Simulation summary

r2SCAN on r2SCAN+rVV10 geometries run on dried a-SiO2 with strained, exposed Si atoms and 1.4 free OH groups per nm², surface Si atom (bonded to 3 O, and to O of the adsorbate; 1.0 Å below the adsorbate-free surface's top heavy atom) beside adsorbed atomic O, surface concentration Γ = 0.69 nm⁻² (remark: one small patch, and a learned potential made the glass; the surface is metastable, as it has a lower form; a bond of the surface opens) finished: initial-state Bader charge of Si (no core hole) = 3.20 e, Q_Bader of Si (final state, incl. core-hole charge) = 3.40 e
r2SCAN on r2SCAN+rVV10 geometries run on β-Si3N4(0001) with 6.0 F and 6.0 NH per nm², surface Si atom (bonded to 3 N, and to C of the adsorbate; 1.2 Å below the adsorbate-free surface's top heavy atom) beside reacted AlMe2(OiPr) (split into C4H10AlFO (with F from the slab, on F) and CH3 (on Si)), surface concentration Γ = 0.67 nm⁻² (remark: other products may be lower) finished: initial-state Bader charge of Si (no core hole) = 3.01 e, Q_Bader of Si (final state, incl. core-hole charge) = 2.75 e